Computed values

| compound | symmetry | system | method | remark | diffusion barrier along [001] [eV] | upper limit on the migration energy for diffusion in all three dimensions [eV] | highest saddle-point energy along the Ti diffusion path relative to bulk Ti [eV] |
|---|---|---|---|---|---|---|---|
| niobium nitride (NbN) | #187 | titanium diffusing interstitially | RPBE on r2SCAN geometries | not checked against measurements; a lower path may be missing | 1.64 | 1.93 | 10.63 |